Tl2NiMnBr6 (P4/mbm) / r2SCAN+U+rVV10 / energy of formation -0.92 eV per atom
Na3HgF5 (Cmmm) / r²SCAN / energy of formation -2.45 eV per atom
F₆Mn₂V (P4₂/m) / r2SCAN+U / energy of formation -2.89 eV per atom
Cl₆CrK₂Na (Fm3̄m) / r2SCAN+U+rVV10 / energy of formation -1.90 eV per atom
B₂KO₆P (P2₁) / r²SCAN / energy of formation -2.47 eV per atom
CrRbS (P4/nmm) / r²SCAN / energy of formation -0.81 eV per atom
AlLi₅O₄ (P4̄m2) / PBEsol / energy of formation -2.21 eV per atom
Ag₃Cs₂P₂Tl (R3̄m) / r2SCAN+rVV10 / energy of formation -0.17 eV per atom
CrF₆Hg₃O₂ (R3̄m) / r2SCAN+U+rVV10 / energy of formation -1.75 eV per atom
Bi₃Cl₂FTe₃ (P31m) / r2SCAN+rVV10 / energy of formation -0.87 eV per atom
MnO₄Tl₃ (P6₃) / r2SCAN+U / energy of formation -1.14 eV per atom
Br₃NbRb (P6₃/mmc) / PBE / energy of formation -1.09 eV per atom
Nb₆TaTi₃ (P4mm) / PBE / energy of formation 0.05 eV per atom
Hf4Os3Ir2Sb4 (P-43m) / PBE / energy of formation -0.43 eV per atom
KAgF3 (I4/mcm) / r²SCAN / energy of formation -2.04 eV per atom
beta-AlNaO₂ / PBE / energy of formation -2.56 eV per atom [lab value: formation enthalpy = -1133 kJ/mol (298 K)]